First-principles data

When a C atom (in C2H6In; bonded to 3 H and In; one of 2 alike) of reacted InMe3 (split into C2H6In (on O) and CH3 (on Si)) on amorphous SiO2 with 4.1 Si-CH3 per nm² (coverage 0.69 per nm²) is calculated with r²SCAN on r²SCAN+rVV10 geometries (remark: one small patch, and a learned potential made the glass; other products may be lower), the ground-state Bader charge of C is -0.35 e, the Bader charge of C with the core hole (hole charge included) is -1.20 e and the increase in the adsorbate's Bader electron population with the core hole (an overestimate of the charge transfer) is 0.11.